Simulation summary

ScAlNb2Te6 in Imm2; r²SCAN+rVV10; volume 28.2 A^3/atom
chalcopyrite AuInTe2; r²SCAN+rVV10; magnetic moment per atom 0.00 μ_B/atom
CaTaWC in P4/nmm; DFT (r2SCAN); E_form 0.00 eV/atom
K4CdAsP in R3m; diffusion Monte Carlo on cohesion (with LDA's fixed nodes); DMC atomization energy per atom 1.84 eV/atom
MoMn3As3 in Cmcm; r²SCAN+rVV10; crystallographic density D_x 7.19 g cm⁻³; formation energy with respect to competing phases 64 meV per atom; atomisation energy per atom 3.99 eV/atom; Fermi-level density of states 0.44 per eV per atom
K2Se2O7 in P1; DFT (r2SCAN); volume 17.2 A^3/atom
BaMn3Se4 in P-43m; DFT (r2SCAN); crystallographic density D_x 4.34 g cm⁻³; formation energy with respect to competing phases 189 meV per atom; atomisation energy per atom 3.85 eV/atom
Sc2Te2Se in Immm; r²SCAN+rVV10; calculated band gap 0.00 eV
NaMnCrO4 in Imma; r²SCAN+U; shear modulus μ 56 GPa; Young's modulus (Y) 150 GPa
LaMnF6 in P-1; hybrid DFT (HSE06); volume 13.8 A^3/atom
ZnGe2P2 in P2; r²SCAN+rVV10; calculated band gap 0.48 eV
TiIrF5 in Cm; r²SCAN+U; E_form -2.62 eV/atom